Simulation summary

Crystal, Space group, Method, Result
rhombohedral TlAg2ScF6, R-3, DFT (r2SCAN), electron density of states mass 1.6 m_e; effective density of conduction states at 300 K 5e+19 per cm³; distance to the next conduction band 1.20 eV; hole mass 42 m_e; hole density of states mass 40 m_e; effective density of valence states at 300 K 6.3e+21 per cm³
triclinic LiGaMo2O8, P-1, DFT (r2SCAN), electron density of states mass 9.4 m_e; effective density of conduction states at 300 K 7.2e+20 per cm³; distance to the next conduction band 0.06 eV; hole mass 19 m_e; hole density of states mass 16 m_e; effective density of valence states at 300 K 1.6e+21 per cm³
orthorhombic BaCaMnS3, Pnma, DFT (r2SCAN), electron density of states mass 0.74 m_e; effective density of conduction states at 300 K 1.6e+19 per cm³; distance to the next conduction band of its spin 0.04 eV; hole mass 4.9 m_e; hole density of states mass 4.7 m_e; effective density of valence states at 300 K 2.6e+20 per cm³
monoclinic LaZnFeSnO6, Pc, r2SCAN+U, electron density of states mass 20 m_e; effective density of conduction states at 300 K 2.3e+21 per cm³; distance to the next conduction band of its spin 0.00 eV; hole mass 6.1 m_e; hole density of states mass 9.7 m_e; effective density of valence states at 300 K 7.5e+20 per cm³
monoclinic AgPuBr5, C2/c, r2SCAN+rVV10, electron density of states mass 4.6 m_e; effective density of conduction states at 300 K 2.5e+20 per cm³; distance to the next conduction band of its spin 0.00 eV; distance to the conduction bottom of the other spin 1.42 eV; hole mass 10 m_e; hole density of states mass 7.7 m_e
hexagonal Ca(OH)Br, P63mc, DFT (r2SCAN), electron density of states mass 0.37 m_e; effective density of conduction states at 300 K 5.7e+18 per cm³; distance to the next conduction band 0.80 eV; hole mass 2.1 m_e; hole density of states mass 4.0 m_e; effective density of valence states at 300 K 2e+20 per cm³
cubic MgTaOsAl, F-43m, DFT (r2SCAN), electron density of states mass 0.80 m_e; effective density of conduction states at 300 K 1.8e+19 per cm³; distance to the next conduction band 1.18 eV; hole mass 0.57 m_e; hole density of states mass 2.5 m_e; effective density of valence states at 300 K 9.7e+19 per cm³
orthorhombic C10H7ClO, Pna21, r2SCAN+rVV10, electron density of states mass 2.6 m_e; effective density of conduction states at 300 K 1.1e+20 per cm³; distance to the next conduction band 0.00 eV; hole mass 7.7 m_e; hole density of states mass 5.8 m_e; effective density of valence states at 300 K 3.5e+20 per cm³